In₄GeS₃ (I4/mmm) by PBEsol -> calculated energy gap 0.00 eV
Cd₃Mg₃S₅Te (P3m1) by r²SCAN0 -> calculated energy gap 1.99 eV